Simulation summary

Rb2Cs2OIBr (space group I4mm) by HSE06 hybrid DFT (remark: doubtful: it includes the strain energy of another functional's geometry) => ΔH_mix relative to Cs2Rb2OBr2 (I4/mmm) and Cs2Rb2OI2 (I4/mmm) 2.606 meV/atom